Crystal & Symmetry & Case & Functional & Remark & Result \\
\hline
alpha-aluminium oxide & R$\bar{3}$c & As on the O site, lowest-energy configuration for each charge state & DD-r2SCAN & the supercell may bias an open shell's anisotropy; not checked against measurements & lowest eigenvalue of the elastic dipole tensor in charge state 0 (positive for lattice expansion) 19.5 eV; P$_2$ (q = 0), elastic dipole tensor eigenvalue with P$_1$ ≤ P$_2$ ≤ P$_3$ (positive for expansion) 35.3 eV; largest eigenvalue of the defect force-dipole tensor at charge 0 (positive when the defect expands the lattice) 45.3 eV \\
monoclinic zirconium oxide & P2$_1$/c & H interstitial defect, lowest-energy configuration for each charge state & HSE06 & not checked against measurements & lowest principal value of the elastic dipole tensor for q = +1, E$_F$ = E$_{VBM}$ (positive = expansive) -1.5 eV; P$_2$ (principal elastic dipole components ordered P$_1$ ≤ P$_2$ ≤ P$_3$, positive = expansive), q = +1, E$_F$ = E$_{VBM}$ 1.6 eV; elastic dipole tensor, max. principal value (q = +1, E$_F$ at VBM, > 0 for expansion) 5.4 eV \\
indium gallium zinc oxide & P2/m & Hf on the In site next to a Zn-on-Ga antisite, cations ordered, energetically most favourable configuration at each charge & HSEsol & the supercell may bias an open shell's anisotropy; not checked against measurements & lowest principal value of the elastic dipole tensor for q = +1, E$_F$ = E$_{VBM}$ (positive = expansive) 0.8 eV; P$_2$ (principal elastic dipole components ordered P$_1$ ≤ P$_2$ ≤ P$_3$, positive = expansive), q = +1, E$_F$ = E$_{VBM}$ 2.7 eV; elastic dipole tensor, max. principal value (q = +1, E$_F$ at VBM, > 0 for expansion) 7.5 eV \\
bixbyite indium sesquioxide & - & B interstitial defect, in the most stable geometry along its diffusion pathway & r2SCAN & a rival form or path lies close; not checked against measurements & lowest principal value of the elastic dipole tensor for q = +3, E$_F$ = E$_{VBM}$ (positive = expansive) 14.6 eV; P$_2$ (principal elastic dipole components ordered P$_1$ ≤ P$_2$ ≤ P$_3$, positive = expansive), q = +3, E$_F$ = E$_{VBM}$ 15.7 eV; elastic dipole tensor, max. principal value (q = +3, E$_F$ at VBM, > 0 for expansion) 20.2 eV \\
anatase TiO2 & I41/amd & N on O's site next to interstitial H, in its lowest form at each charge & HSE06 & not checked against measurements & lowest eigenvalue of the elastic dipole tensor in charge state 0 (positive for lattice expansion) 1.5 eV; P$_2$ (q = 0), elastic dipole tensor eigenvalue with P$_1$ ≤ P$_2$ ≤ P$_3$ (positive for expansion) 3.3 eV; largest eigenvalue of the defect force-dipole tensor at charge 0 (positive when the defect expands the lattice) 5.2 eV \\
m-hafnium dioxide & - & Sn on the Hf site, lowest-energy configuration for each charge state & DD-r2SCAN & the supercell may bias an open shell's anisotropy; not checked against measurements & lowest principal value of the elastic dipole tensor for q = +1, E$_F$ = E$_{VBM}$ (positive = expansive) -2.4 eV; P$_2$ (principal elastic dipole components ordered P$_1$ ≤ P$_2$ ≤ P$_3$, positive = expansive), q = +1, E$_F$ = E$_{VBM}$ 1.8 eV; elastic dipole tensor, max. principal value (q = +1, E$_F$ at VBM, > 0 for expansion) 2.8 eV \\
khatyrkite (copper dialuminide) & - & S on the Al site & RPBE & not checked against measurements & lowest principal value of the force dipole tensor (positive when it dilates the crystal) -1.8 eV; second-largest principal component of the elastic dipole tensor (positive if the defect expands the lattice) -0.6 eV; largest principal value of the elastic dipole tensor (positive for lattice expansion) 3.8 eV \\
α-titanium & - & substitutional Ga atom next to a monovacancy, in the most stable geometry along its diffusion pathway & PBEsol & a rival form or path lies close; this method missed its lab check & lowest principal value of the force dipole tensor (positive when it dilates the crystal) -9.4 eV; second-largest principal component of the elastic dipole tensor (positive if the defect expands the lattice) -7.0 eV; largest principal value of the elastic dipole tensor (positive for lattice expansion) -5.9 eV \\
elemental silicon-I & - & substitutional As atom next to a monovacancy, lowest-energy configuration for each charge state & HSEsol & - & lowest eigenvalue of the elastic dipole tensor in charge state 0 (positive for lattice expansion) -24.2 eV; P$_2$ (q = 0), elastic dipole tensor eigenvalue with P$_1$ ≤ P$_2$ ≤ P$_3$ (positive for expansion) -7.0 eV; largest eigenvalue of the defect force-dipole tensor at charge 0 (positive when the defect expands the lattice) -0.8 eV \\
zinc-blende carborundum & - & F on the C site, lowest-energy configuration for each charge state & HSE06 & not checked against measurements & lowest principal value of the elastic dipole tensor for q = +2, E$_F$ = E$_{VBM}$ (positive = expansive) 7.0 eV; P$_2$ (principal elastic dipole components ordered P$_1$ ≤ P$_2$ ≤ P$_3$, positive = expansive), q = +2, E$_F$ = E$_{VBM}$ 7.3 eV; elastic dipole tensor, max. principal value (q = +2, E$_F$ at VBM, > 0 for expansion) 7.3 eV \\
beta-trisilicon tetranitride & - & B interstitial defect, in the most stable geometry along its diffusion pathway & r2SCAN & a rival form or path lies close; not checked against measurements & lowest principal value of the elastic dipole tensor for q = -1, E$_F$ = E$_{VBM}$ (positive = expansive) 1.8 eV; P$_2$ (principal elastic dipole components ordered P$_1$ ≤ P$_2$ ≤ P$_3$, positive = expansive), q = -1, E$_F$ = E$_{VBM}$ 18.7 eV; elastic dipole tensor, max. principal value (q = -1, E$_F$ at VBM, > 0 for expansion) 32.7 eV \\
wurtzite aluminium nitride & - & Mn on the Al site, lowest-energy configuration for each charge state & DD-r2SCAN & not checked against measurements & lowest principal value of the elastic dipole tensor for q = -1, E$_F$ = E$_{VBM}$ (positive = expansive) 2.7 eV; P$_2$ (principal elastic dipole components ordered P$_1$ ≤ P$_2$ ≤ P$_3$, positive = expansive), q = -1, E$_F$ = E$_{VBM}$ 12.7 eV; elastic dipole tensor, max. principal value (q = -1, E$_F$ at VBM, > 0 for expansion) 12.7 eV \\
quartz (silicon(IV) oxide) & P3$_2$21 & Fe interstitial defect, in the most stable geometry along its diffusion pathway & r2SCAN & the supercell may bias an open shell's anisotropy; not checked against measurements & lowest principal value of the elastic dipole tensor for q = +1, E$_F$ = E$_{VBM}$ (positive = expansive) 1.0 eV; P$_2$ (principal elastic dipole components ordered P$_1$ ≤ P$_2$ ≤ P$_3$, positive = expansive), q = +1, E$_F$ = E$_{VBM}$ 1.5 eV; elastic dipole tensor, max. principal value (q = +1, E$_F$ at VBM, > 0 for expansion) 5.4 eV \\
zircon-type hafnium(IV) silicate & - & H interstitial defect next to a H interstitial defect, lowest-energy configuration for each charge state & DD-r2SCAN & the pair may not be bound; not checked against measurements & lowest principal value of the elastic dipole tensor for q = +2, E$_F$ = E$_{VBM}$ (positive = expansive) -0.1 eV; P$_2$ (principal elastic dipole components ordered P$_1$ ≤ P$_2$ ≤ P$_3$, positive = expansive), q = +2, E$_F$ = E$_{VBM}$ 6.6 eV; elastic dipole tensor, max. principal value (q = +2, E$_F$ at VBM, > 0 for expansion) 12.9 eV \\
zinc-blende gallium monoarsenide & - & F on the As site, lowest-energy configuration for each charge state & HSE06 & - & lowest principal value of the elastic dipole tensor for q = +2, E$_F$ = E$_{VBM}$ (positive = expansive) -1.2 eV; P$_2$ (principal elastic dipole components ordered P$_1$ ≤ P$_2$ ≤ P$_3$, positive = expansive), q = +2, E$_F$ = E$_{VBM}$ 6.6 eV; elastic dipole tensor, max. principal value (q = +2, E$_F$ at VBM, > 0 for expansion) 7.4 eV \\
wurtzite GaN & P63mc & Mo on Ga's site, in its lowest form at each charge & HSE06 & not checked against measurements & lowest principal value of the elastic dipole tensor for q = +2, E$_F$ = E$_{VBM}$ (positive = expansive) 1.8 eV; P$_2$ (principal elastic dipole components ordered P$_1$ ≤ P$_2$ ≤ P$_3$, positive = expansive), q = +2, E$_F$ = E$_{VBM}$ 8.6 eV; elastic dipole tensor, max. principal value (q = +2, E$_F$ at VBM, > 0 for expansion) 10.0 eV \\